compound, space group, system, theory, remark, result, experiment
GaIn4As3Bi2, "R3m, no. 160", -, vdW-DF2, -, lowest zone-center optical phonon frequency (negative if imaginary) 20.03 1/cm, -
Y4InAl, P-6m2, -, DFT-HSE06, -, computed energy gap 0.0 eV, -
Ti3Ru, "Cmcm, no. 63", -, DFT-r2SCAN, -, formation energy from the elements -0.4 eV/atom, -
MnAu4, "I4/m, no. 87", on the lattice of TiAu4, DFT-PBEsol, without LO-TO splitting, maximum zone-center phonon frequency (no LO-TO splitting) 167 1/cm, -
SnHfSi2O8, P2/m, -, DFT-PBEsol, -, formation energy from the elements -2.6 eV/atom, -
platinum ditelluride, "Pnnm, no. 58", -, DFT-HSE06, -, density of electronic states g(E) within roughly 0.2 eV on either side of the Fermi level 0.591 states/eV per atom, -
BaAu3, "R-3m, no. 166", -, DFT-HSE06, without LO-TO splitting, maximum zone-center phonon frequency (no LO-TO splitting) 125 1/cm, -
K5AuI4, "I4/mmm, no. 139", -, PET-MAD-S 1.6+D3(BJ) (machine-learned potential), -, lowest zone-center optical phonon frequency (negative if imaginary) 16.28 1/cm, -
lutetium niobate, "Cmcm, no. 63", -, optB86b-vdW, doubtful, directionally averaged hole effective mass (harmonic mean) 2.154 m0, -
TaVMoRu, "F-43m, no. 216", -, DFT-r2SCAN, -, electrical resistivity at 300 K 18 μΩ cm, -
Bi4Se4IBr2Cl, "Cm, no. 8", -, rVV10, -, directionally averaged hole effective mass (harmonic mean) 1.411 m0; modulus of rigidity (Hill average) 10.67 GPa; aggregate Young's modulus Y (VRH) 27.63 GPa; Γ-point frequency of the computational cell's topmost phonon branch 169.9 1/cm; formation energy referenced to the Pm phases of Bi2Se2IBr and Bi2Se2BrCl 4.231 meV atom⁻¹; Poisson's ratio (Hill) 0.294, -
In4Se3S, "R3m, no. 160", at 1.5 GPa, r²SCAN+D3(BJ), -, computed smallest direct gap 0.919 eV, -
Cd6BeS7, "R3m, no. 160", -, DFT-PBEsol, without LO-TO splitting, maximum zone-center phonon frequency (no LO-TO splitting) 606 1/cm, -
Cu3SbS2Te2, Cmm2, -, r²SCAN+SOC, -, computed energy gap 0.0 eV, -
RuPtAgAl3, "Amm2, no. 38", -, DFT-HSE06, -, lowest zone-center optical phonon frequency (negative if imaginary) 25.29 1/cm, -
silica, "Ibam, no. 72", -, DFT-r2SCAN, -, lowest zone-center optical phonon frequency (negative if imaginary) -45.39 1/cm; average ε∞ 2.343; long-wavelength index of refraction (isotropic average) 1.531, "SiO2 (amorphous): electronic permittivity = 2.13; SiO2 (quartz): refractive index = 1.544 (at 589 nm, uniaxial crystal)"
MgAlNS, P4/mmm, -, DFT-r2SCAN, -, directionally averaged hole effective mass (harmonic mean) 0.336 m0, -
CrAl5, P6322, -, TPSS, -, V/N 14 Å³ per atom, -
alpha-tin, "Fd-3m, no. 227", +2.25% shear strain between [110] and [001], DFT-PBEsol, -, density of electronic states g(E) within roughly 0.2 eV on either side of the Fermi level 0.074 states/eV per atom; strain energy Es 1.200 meV atom⁻¹; shear stress 0.545 GPa, -
Al5N2As3, "Cm, no. 8", -, PET-OMAD-S (machine-learned potential), without LO-TO splitting, maximum zone-center phonon frequency (no LO-TO splitting) 649 1/cm, -
Mg2CdZnSe4, "Cm, no. 8", -0.8% biaxial strain in the (001) plane, MACE-MPA-0 (machine-learned potential), -, V/N 27 Å³ per atom, -
Ru3As2, "P-3m1, no. 164", -, DFT-HSE06, -, V/N 15 Å³ per atom, -
Ag4Hg2Si2Te5Se3, "P1, no. 1", -, DFT-PBEsol, -, V/N 28 Å³ per atom, -
La4Au3Zn, "P4/mmm, no. 123", at 8 GPa, DFT-HSE06, without LO-TO splitting, maximum zone-center phonon frequency (no LO-TO splitting) 143 1/cm, -
CuGa3As2Te2, "P-4m2, no. 115", -0.5% biaxial strain in the (110) plane, DFT-r2SCAN, -, "strain energy Es 0.387 meV atom⁻¹; average in-plane normal stress (+ tensile, − compressive) -0.493 GPa", -
MnCo2Sn3, "Cmmm, no. 65", +1% biaxial strain in the (100) plane, PET-OMat-S (machine-learned potential), -, "strain energy Es 2.412 meV atom⁻¹; average in-plane normal stress (+ tensile, − compressive) 2.108 GPa", -
Ti3WC4, R-3m, -, DFT-PBEsol, -, computed energy gap 0.0 eV, -
ScTaAg, "P4/nmm, no. 129", -, WC, -, computed energy gap 0.0 eV, -
tetragonal calcium tungstate, -, +1% uniaxial strain along [001], r²SCAN+D3(BJ), -, average ε∞ 3.587; long-wavelength index of refraction (isotropic average) 1.894; birefringence Δn (ne − no) 0.013, "unstrained CaWO4 (scheelite, I41/a): electronic permittivity = 3.75 (along c), refractive index = 1.918 (at 589 nm), size of the birefringence = 0.017 (at 589 nm)"
pentacopper silicide, "R32, no. 155", -, DFT-r2SCAN, -, crystal density 8.314 g cm⁻³; avg. NN distance rNN 2.526 Å; lattice parameter along the a axis 4.394 Å; lattice parameter c 12.39 Å; avg. NN distance at the Si site (12 neighbors) 2.532 Å, "Cu5Si (cubic, P4332): density = 7.9 g/cm³"
W4SiC2P, "P-6m2, no. 187", -, DFT-PBEsol, -, V/N 13 Å³ per atom, -
RuPt4, "I4/m, no. 87", -, DFT-HSE06, -, elastic stiffness constant C33 414.2 GPa; elastic stiffness constant C44 132.1 GPa; Poisson's ratio (Hill) 0.331; polycrystalline longitudinal sound velocity 4.726 km s⁻¹; transverse sound velocity vt of the polycrystalline aggregate 2.376 km s⁻¹; Debye characteristic temperature from elastic data 323.7 K, -